Simulation summary

compound & symmetry & case & functional & remark & result \\
\hline
amorphous oxide with a metal composition of In:Ga:Zn = 3:2:1 & - & O atom (bonded to 2 In and 1 Ga; 3.47 Å from the defect) at an O vacancy (charge +2; the missing O was bonded to 3 In and 1 Ga; nearest metals Ga at 2.1 Å, In at 2.3 Å, In at 2.4 Å, In at 2.8 Å and Zn at 2.9 Å) & r2SCAN & such values missed their lab check; a learned potential made the glass; includes a lasting rearrangement of the glass & quadrupole coupling C_Q of ¹⁷O 5.68 MHz; field-gradient asymmetry η 0.46 \\
otherwise H-passivated (110) surface of Si & - & gain peak (mostly the scissor of BH2 bonded to Si) in the infrared difference spectrum (after less before, reacting groups only, field normal to the surface, 20 cm-1 line width) of the step BH3(g) → BH2* + H* (at two bonded surface atoms (bare Si and bare Si)), supercell cross-section 1.3 nm² & r2SCAN+rVV10 & the product may have lower forms & harmonic wavenumber 1128 cm-1 \\
amorphous In-Ga oxide (In:Ga = 2:1) & - & In atom (bonded to 5 O and 1 H; to 6 O without the defect; 1.96 Å from the defect) at an O vacancy holding two H (charge 0; as two H on metals; the missing O was bonded to 3 In and 1 Ga; nearest metals Ga at 1.9 Å, In at 2.2 Å, In at 2.3 Å, In at 2.5 Å and In at 3.4 Å) & r2SCAN & not checked against measurements; a learned potential made the glass; with the core hole its sign may differ & initial-state In 1s binding-energy shift (relative to its element's mean in the defect-free film) 0.24 eV; initial-state In 1s binding-energy shift (relative to the same atom without the defect) 0.50 eV \\
Ta(NH)I$_4$* isomerization to Ta(HI)NI$_3$* on ε-TaN(10-11) (N termination) & - & - & r2SCAN+rVV10//rev-vdW-DF2 & the same calculation in rev-vdW-DF2 missed its lab check; probably too high; only an estimate, as no saddle converged; the top lies below the separated reactants or products & activation barrier from the adsorbed reactant 1.69 eV \\
SiFI2(a) → SiI2(a) + F(a) on the Si-terminated (111) face of TiSi2, Strukturbericht C54 & - & - & rev-vdW-DF2 & not checked against measurements & reaction energy (each species adsorbed separately) 0.25 eV \\
clean Si(001)-2×1, with one Sb atom just under the site & - & reaction GeH4(g) → GeH3* + H* (dissociative adsorption) at the two atoms of one dimer (bare Si and bare Si), 2.36 nm² cell & transition-state theory on r2SCAN+rVV10 & this method missed its lab check on barriers; a barrierless path may exist & log10 of the rate constant of crossing the barrier in s⁻¹ (from the adsorbed state, 800 °C) 10.4; log10 of the rate constant of crossing the barrier in s⁻¹ (from the adsorbed state, 1000 °C) 10.7 \\
reaction Mo(PhEt)* → Mo* + PhEt* on Mo(110) precovered with 8.0 O per nm² & - & 1.12 nm² cell, PhEt: ethylbenzene & harmonic transition-state theory on optB88-vdW//rev-vdW-DF2 & the same calculation in rev-vdW-DF2 missed its lab check on clean surfaces' barriers; only an estimate, as no saddle converged & log10 of the forward rate constant in s⁻¹ (200 °C) -6.5; log10 of the forward rate constant in s⁻¹ (300 °C) -2.9; log10 of the forward rate constant in s⁻¹ (400 °C) -0.3 \\
perovskite SrTiO$_3$:Hf (3 Hf_Ti per 8 f.u.) & - & single SQS realization, relaxed to zero stress then held at constant strain, P1 symmetry, a ≤ b ≤ c in the pseudocubic frame, monodomain state at 0 K & LDA & the same calculation in r2SCAN+rVV10 missed its lab check; the cell is polar, so this may be a frozen ferroelectric's response; omits the quantum motion that keeps real SrTiO3 non-polar & lowest principal static permittivity 64.0; middle principal static permittivity 95.7; highest principal static permittivity 99.3 \\
polar orthorhombic (Pca21) ZrO2 & - & (101) film at -3% biaxial strain & r2SCAN+rVV10 & - & mean Born effective charge of Zr 5.37 e; mean Born effective charge of O -2.69 e \\
Si_2O≡Si dangling bond near the interface in Si(001)/SiO$_2$/HfO$_2$ & - & 0.5 Å into the Si from interface 4, the lower (001) face of Si against SiO2, total charge 0, reaction: Si-H + NH3 → Si-NH2 + H2 & HISS + transition-state theory with a kT/h prefactor & one path at one site in one model; the products have a lower arrangement; not checked against measurements & log10 of the zero-point-corrected reverse rate per second (at 125 °C) -1.6; log10 of the zero-point-corrected reverse rate per second (at 400 °C) 4.6 \\
aqueous Ge-Si scission with OH⁻ as the etching species (GeH$_2$(SiH$_3$)-SiH$_3$ cluster for SiGe) & - & direct reaction in 1 M etchant without forming an adduct, 3 extra explicit solvent waters & r2SCAN-D4/SMD//B3LYP-D4 & this method missed its lab check; the change with temperature is unreliable; ωB97M-V's barriers for Ge and SiGe are far above those from measured etch rates & log10 of the Eyring rate per bond in s⁻¹ (80 °C, 1 mol/L of etchant) -7.3 \\
gas-phase dissociative ionization e⁻ + MgMe(NH2) → Mg(NH2)⁺ + CH3 + 2 e⁻ & - & - & PBE0-D3(BJ)//ωB97X-D3(BJ) & not checked against measurements & thermochemical threshold energy at 0 K 9.80 eV \\
initially clean Cu(100) after adsorption of 3.9 O atoms per nm² & - & reaction 1/2 O2(g) → O(surface), 1.01 nm^2 surface supercell & RPBE//r2SCAN+rVV10 & r2SCAN+rVV10 missed its lab check & mean reaction energy (from zero up to this coverage) -1.58 eV; mean reaction energy (from 1.0 per nm² up to this coverage) -1.60 eV \\
substitutional Ge_(1−x)As_x (Fd-3m, x = 3.12%, [As] = 1.4×10²¹ cm⁻³) & - & neutral dopants in a periodic supercell, undoped r2SCAN lattice parameters, without SOC, CBM taken at L & TASK on r2SCAN geometries & not checked against measurements & dopant scattering potential for electrons (rms matrix element times cell volume, between states 1.11 Å⁻¹ apart and 0.03 eV from the band edge) 65 eV Å³ \\
amorphous oxide with a metal composition of In:Ga:Zn = 3:1:1 & - & In atom (bonded to 5 O at 2.07 to 2.16 Å), quenched, defect-free, sample ID 1 & HSE06 on r2SCAN geometries & such values missed their lab check, which had only other elements; a learned potential made the glass & quadrupole coupling C_Q of ¹¹⁵In 176 MHz \\
amorphous Ta2O5 with 4.7 OH per nm² & - & reaction O-H* + MoO2Cl2 → O-MoOCl2(OH)* at a full inhibitor layer of butylphosphonic acid (bound by BuPO3H2 + OH* → PC4H10O3* + H2O; 4.7 per nm²), less one molecule per cell,, 1.27 nm² cell & r2SCAN+rVV10 & not checked against measurements; a surface atom is drawn up, over an unknown barrier; an unconfirmed saddle; one patch of a glass that a learned potential made; the reference layer relaxed to a lower form; the slab has a lower form & transition-state energy (relative to the separated reactants) 0.99 eV; activation barrier (from the adsorbed state) 2.21 eV; shift of the transition-state energy by the inhibitor (inhibited less uninhibited surface, each at its best site) 2.63 eV \\
gaseous In(iPr)2⁺ & - & singlet, cation of: diisopropylindium & ωB97X-D3(BJ) & - & In-C distance (center to ligand) 2.117 Å; C-In-C angle 179 degrees \\
4-formula-unit SrTiO$_3$ perovskite supercell with 1 Y substituted for Ti and 1 F for O & - & most stable arrangement identified, P1 cell fully relaxed at 0 GPa & r2SCAN+rVV10 & not checked against measurements & effective coordination number of Ti 5.2; largest displacement of Ti from its ideal site 0.22 Å; mean bond length of Y 2.192 Å; shortest bond of Y 2.157 Å; effective coordination number of Y 6; largest displacement of Y from its ideal site 0.10 Å \\
α-quartz SiO2 & P3221 & Ga on Si's site, charge 0, spin 1/2, about C1 symmetry, nucleus: O with 1 Si at 1.69 Å and 1 Ga at 2.00 Å, with the most spin & HSE06 & HSE06, which gave the structure, may spread the hole too far & principal ¹⁷O hyperfine value (smallest in size) 78.2 MHz; principal ¹⁷O hyperfine value (middle in size) 79.7 MHz; principal ¹⁷O hyperfine value (largest in size) -306 MHz; core-polarization part of the isotropic ¹⁷O hyperfine coupling 108 MHz \\
InGaZnO$_4$ (amorphous, quench rate = 270 K/ps) & - & O atom (bonded to 1 In, 1 Ga and 1 Zn; 2.58 Å from the defect) at interstitial H (charge -1; as a hydroxyl; nearest metals Ga at 2.2 Å, Ga at 2.3 Å, Ga at 2.6 Å, Zn at 2.7 Å and Ga at 2.8 Å) & HSE06 on r2SCAN geometries & such values missed their lab check; a learned potential made the glass; metals trap two of the electrons, and in HSE06 such forms are almost never as stable as charge +1; includes a lasting rearrangement of the glass & quadrupole coupling C_Q of ¹⁷O 4.43 MHz \\
the reaction CoCl* + H* → Co* + HCl* on Al/Co-terminated CoAl(110) & - & - & RPBE//rev-vdW-DF2 & the program warned about an electronic state; no saddle was found on the path; the top lies below the separated reactants or products & energy of the proposed path's top above the separately adsorbed reactants 1.83 eV \\
the aqueous cleavage of the Sn-O bond of Sn(OH)3-OSi(OH)3 (a cluster model of a silicate of Sn) by F⁻ & - & 3 further explicit waters, etchant at 1 mol/L, a path on which the metal first binds the new group & r2SCAN-D4/SMD//B3LYP-D4 & this method missed its lab check; the metal has fewer neighbors than in many solids, so may react far more easily than its film; the metal may hold too few waters; ωB97M-V's barriers on metals are below measured ones; forms with a further bridge, which can be much lower, were left out & Gibbs energy barrier at 25 °C (largest rise from the reactants or any minimum reached first) 33.1 kJ/mol; log10 of the Eyring rate per bond in s⁻¹ (25 °C, 1 mol/L of etchant) 7.0 \\
amorphous In2O3 & - & In atom (bonded to 5 O at 2.08 to 2.20 Å), defect-free, quenched sample 1 & r2SCAN with semicore states & such values missed their lab check, which had only other elements; a learned potential made the glass & quadrupole coupling C_Q of ¹¹⁵In 128 MHz \\
dissociative electron attachment to gas-phase MoHCl$_4$ yielding MoCl$_4$⁻ + H & - & - & PBE0-D3(BJ)//ωB97X-D3(BJ) & not checked against measurements & thermochemical threshold energy at 0 K -1.47 eV \\
amorphous oxide with a metal composition of In:Ga:Zn = 5:1:3 & - & O atom (neighbours Zn at 1.89 Å (which has 3 O), In at 2.18 Å (5 O), In at 2.27 Å (5 O), In at 2.27 Å (5 O); 2.61 Å from the defect) at an O vacancy (charge +2; the missing O was bonded to 2 In and 2 Zn; nearest metals Zn at 2.3 Å, In at 2.6 Å, Zn at 2.8 Å, In at 2.8 Å and Ga at 3.1 Å), 1 eV broadening, energies calibrated against the measured ZnO peak & r2SCAN with a full core hole & not checked against measurements; a learned potential made the glass; includes a lasting rearrangement of the glass & peak cross-section of the O K-edge absorption (the only peak) 1.32 Mb \\
gas-phase reaction AlBr3 → AlBr2 + Br & - & - & a collision-limit estimate on r2SCAN-D4//PBE0-D3(BJ) & not checked against measurements & log10 of an upper bound on the high-pressure rate constant in s⁻¹ (200 °C) -26.9; log10 of an upper bound on the high-pressure rate constant in s⁻¹ (300 °C) -19.2; log10 of an upper bound on the high-pressure rate constant in s⁻¹ (400 °C) -13.8 \\
subsurface interstitial H under the Ni-terminated δ-Ni2Si(100) surface & - & axes b < a < c, 1.9 H atoms/nm², most stable site 2.15 to 4.3 Å deep & rev-vdW-DF2 & this method missed its lab check on pure metals; the clean slab may be magnetic & absorption energy (H taken from gaseous ½ H2, negative if exothermic) 0.85 eV \\
IrO$_2$ & P4$_2$/mnm & vacancy-mediated migration of Al, Ir-site substitutional–vacancy pair, vacancy also on the Ir site & r2SCAN & this method missed its lab check & activation energy of diffusion at a fixed vacancy concentration 4.82 eV \\
a single W adatom on monolayer h-BN & - & - & transition-state theory on PBEsol & the same calculation in r2SCAN+rVV10 missed its lab check on barriers; the prefactor is assumed, and may be tenfold off; only a scale, as the barrier is under 3 kT & rate per path of hopping in the easiest direction (25 °C) 1.5e+12 s⁻¹; rate per path of hopping in the easiest direction (100 °C) 2.5e+12 s⁻¹; rate per path of hopping in the easiest direction (250 °C) 4.9e+12 s⁻¹; rate per path of hopping in the easiest direction (400 °C) 7.5e+12 s⁻¹ \\
gaseous WSF⁺ & - & triplet, cation of: fluorosulfidotungsten & ωB97X-D3(BJ) & - & harmonic wavenumber (mode 1 of 3 in ascending order) 196 cm-1; harmonic wavenumber (mode 2 of 3 in ascending order) 640 cm-1; harmonic wavenumber (mode 3 of 3 in ascending order) 753 cm-1 \\
reaction of SnCl$_2$ with CH$_3$OH to form Sn(CH$_3$O)Cl and HCl in the gas phase & - & - & PBE0-D3(BJ)//ωB97X-D3(BJ) & - & reaction enthalpy at 298 K 54.5 kJ/mol \\
one Y atom on a free-standing h-BN monolayer with a four-atom vacancy (one B atom plus its three nearest neighbors removed) & - & at the energy maximum along the penetration reaction coordinate & r2SCAN+rVV10 & - & distance from the sheet's mid-plane 0.00 Å; Bader charge of Y 1.61 e; Hirshfeld moment of Y 0.28 μB; net spin moment 1 μB; shortest Y-B distance 2.37 Å; shortest Y-N distance 2.57 Å \\